Crystal  Symmetry  Case  lab value  Theory  Remark  Electron-phonon coupling strength λ  Average distance an electron travels between collisions at 300 K [nm]
Ag3Al5  P2/m  -  -  r2SCAN  -  0.392  13.56
orthorhombic Mg2Cu2Al  Immm, orthorhombic  -  -  r2SCAN  -  0.290  18.08
orthorhombic La2CuC  Immm, orthorhombic  same cell size and shape as La2RuC  -  r2SCAN  -  0.422  6.359
trigonal Ga3AlN2P2  P3m1, trigonal  uniaxial strain ∥ [11-20]: +1.5%, transverse dimensions constant  -  PBEsol  doubtful  0.175  23.17
monoclinic HfW  P21/m, monoclinic  -  -  PBEsol  -  0.695  3.597
tetragonal indium metal  I4/mmm, tetragonal  uniaxial strain ∥ [110]: +1.6%, transverse dimensions constant  unstrained In (fct, I4/mmm): electron–phonon coupling constant = 0.834 (tunnelling spectroscopy)  PBEsol  -  0.910  9.475
cubic V6SiAs  Pm-3, cubic  -  -  r2SCAN  -  1.463  1.651
ScAg2In  Fm-3m  -  -  r2SCAN  -  0.332  8.176